DFT results

| Crystal | Space group | Case | Method | Remark | ΔE_sub [eV] |
|---|---|---|---|---|---|
| orthorhombic TiWPt2Al4 | Pmm2 | indium replacing aluminum (InAl) (site 2 of 4), 1 out of 16 | PBEsol | - | 1.3 |
| Heusler NbCo2Al | Fm-3m | iridium replacing cobalt (IrCo), 1 out of 16 | r2SCAN | - | -0.7 |
| orthorhombic SrY2O4 | Cmcm | calcium replacing strontium (CaSr), 1 out of 4 | r2SCAN | - | -0.1 |
| SrPtPd2As | C2/m | Y substituting for Sr, 1 in 6 | HSE06 | - | -0.9 |
| orthorhombic Mg2SiO4 | Cmc21 | palladium replacing magnesium (PdMg) (4-fold site), 1 out of 12 | vdW-DF-cx | doubtful: it includes the strain energy of another functional's geometry | 5.8 |
| BaRu4Sb12 | Im-3 | Os substituting for Ru, 1 in 8 | MS1 | doubtful: it includes the strain energy of another functional's geometry | 0.8 |
| monoclinic Sr2AuZn5 | P21/m | palladium replacing gold (PdAu), 1 out of 4 | HSE06 | doubtful: it includes the strain energy of another functional's geometry | -0.1 |
| orthorhombic TlCuHfSe3 | Cmcm | zinc replacing copper (ZnCu), 1 out of 6 | r2SCAN | - | 0.2 |
| Mo2GaC MAX phase | - | sodium replacing molybdenum (NaMo), 1 out of 16 | PET-OMat-S (machine-learned potential) | - | 1.4 |
| tetragonal CsMnF4 | P4/n | zinc replacing manganese (ZnMn), 1 out of 4 | PBEsol | - | 0.7 |
| triclinic Sc6Ge2PS3 | P-1 | chlorine replacing sulfur (ClS) (site 2 of 2), 1 out of 9 | HSE06 | doubtful: it includes the strain energy of another functional's geometry | 1.3 |
| β-WB | - | gallium replacing boron (GaB), 1 out of 14 | r2SCAN | - | 3.2 |
| D019 Ti3In | P63/mmc | platinum replacing indium (PtIn), 1 out of 6 | LDA | doubtful: it includes the strain energy of another functional's geometry | -0.7 |
| AlB2-type MgB2 | P6/mmm | arsenic replacing magnesium (AsMg), 1 out of 18 | PBEsol | doubtful | 2.2 |
| trigonal TaSi4C5 | P3m1 | bismuth replacing tantalum (BiTa), 1 out of 4 | WC | doubtful: it includes the strain energy of another functional's geometry | 4.0 |
| luzonite Cu3AsS4 | - | molybdenum replacing arsenic (MoAs), 1 out of 4 | r2SCAN | - | -1.3 |